First-principles data

Compound	Space group	Case	Method	Remark	Result
B6C3SeS2	-	Te at the S position in a sheet, 1 out of 6	PBE+D3(BJ)	doubtful	VBM depth below vacuum 4.45 eV
L12 PdPt3	-	(111) face, 6.9 Å thick film	PBEsol	doubtful: it includes the strain energy of another functional's geometry	surface energy per unit area 2.06 J/m2
2H-WSSe	P6_3mc	two-dimensional structure, 1 layer thick	PBE+D3(BJ)	doubtful	electron affinity χ 3.24 eV
AgCu2Sn intermetallic	P2_1/m	Fe at the Cu position (next to 2 Ag, 6 Cu and 4 Sn), 12.5% Fe doping	LDA	-	cell length a 4.808 angstrom; cell length b 4.360 angstrom; c lattice constant 5.620 angstrom; average nearest-neighbor distance at the 12-coordinate dopant site 2.701 angstrom; per-atom volume change ΔV/V_0 -0.492 %
InGaAlSb3 (indium gallium aluminum antimonide)	P3m1	neutral Sb-site vacancy (next to 3 Ga and 1 In), 24-atom simulation cell	r2SCAN	-	average outward displacement of the defect's nearest neighbors -0.281 angstrom; maximum host-atom displacement Δr_max 1.186 angstrom
InAlS3 (indium aluminum sulfide)	R-3	(10-10) face, 5.5 Å thick film	PBE	-	nearest-neighbor distance averaged over all atoms 2.273 angstrom; slab thickness between the outermost nuclei 6.226 angstrom; minimum atomic pair distance r_min 2.174 angstrom
BeZnO2 (beryllium zinc oxide)	Pmn2_1	Ga at the Zn position, -2% biaxial strain in the (001) plane (indexed on the ordered cell), 12.5% Ga doping	PBE	-	cell length a 2.878 angstrom; cell length b 5.294 angstrom; c lattice constant 4.841 angstrom; average nearest-neighbor distance at the 4-coordinate dopant site 1.898 angstrom; per-atom volume change ΔV/V_0 0.801 %
cristobalite-like boron orthophosphate	-	Cd at the B position, 1 out of 5	PBE	-	substitution energy 5.40 eV